r2SCAN+rVV10 gives La3N2Cl3 (space group Cmmm) an energy of formation of -2.3 eV/atom. r²SCAN gives Li₅Fe₅Cr₂O₁₂ (space group C2) an energy of formation of -2.0 eV/atom. r²SCAN predicts that Ti5Ge4 (space group Pnma) has an energy of formation of -0.7 eV/atom. r²SCAN predicts that Li₃CuV₄O₁₂ (space group C2) has an energy of formation of -2.4 eV/atom. r²SCAN gives covellite copper(II) sulphide an energy of formation of -0.3 eV/atom. As measured, it has a formation enthalpy of -53.1 kJ/mol, or -0.275 eV/atom (covellite, 298.15 K). r²SCAN gives Tl₈Pb (space group I4/mmm) an energy of formation of 0.0 eV/atom. r²SCAN predicts that chalcopyrite zinc germanium diarsenide has an energy of formation of -0.2 eV/atom. Measurements on it find a formation enthalpy of -73.2 kJ/mol. r2SCAN+rVV10 predicts that scandium metaphosphate (space group Cc) has an energy of formation of -2.7 eV/atom.